DFT results

Calculations on Fe2Ni9Sb [P-3m1] (double counting: fixed, bands: r2scan, kelvin: 600) with r2SCAN+DMFT at 600 K with a fixed double counting yield a change in resistivity ρ on lowering the assumed scattering rate from Γ to Γ/10 of 16 % and a κe(600 K) from paramagnetic DMFT of 14.4 W m⁻¹ K⁻¹.

With r2SCAN+DMFT at 600 K with a fixed double counting, we obtain for Fe3Zn10 [Fmm2] a change in resistivity ρ on lowering the assumed scattering rate from Γ to Γ/10 of 4 % and a κe(600 K) from paramagnetic DMFT of 8.0 W m⁻¹ K⁻¹.